First-principles data

r2SCAN+rVV10 gives BiY4AsTe2 in P2/m, #10 an elastic constant (C44) of 58.3 GPa, an elastic constant (C55) of 55.6 GPa, an elastic constant (C66) of 42.4 GPa, an elastic constant (C15) of -21.2 GPa, an elastic constant (C25) of 20.9 GPa and an elastic constant (C35) of -1.2 GPa.
r2SCAN+rVV10 predicts that C6H10O3 in C2/c, #15 has a mean Bader charge (C) of 0.37 e, a mean Bader charge (H) of 0.15 e and a mean Bader charge (O) of -1.24 e.